{"formula": "MoSi2", "sg": "No. 139", "case": "interstitial tungsten diffusion", "xc": "optB86b-vdW on r²SCAN geometries", "remark": "not checked against measurements; may not be converged with the cell's size", "solution energy at the highest saddle point, relative to bulk W [eV]": 8.86}
{"formula": "WSi2", "sg": "No. 139", "case": "interstitial platinum diffusion", "xc": "r2SCAN meta-GGA", "remark": "not checked against measurements; may not be converged with the cell's size", "solution energy at the highest saddle point, relative to bulk Pt [eV]": 7.92}
{"formula": "Ta", "sg": "P42/mnm", "case": "Cu migration by the interstitial mechanism", "xc": "PBEsol on r²SCAN geometries", "remark": "not checked against measurements", "solution energy at the highest saddle point, relative to bulk Cu [eV]": 3.34}